Within r²SCAN, TaSi2 (I4/mmm) is found to have a magnetization M of 0.00 μB/atom.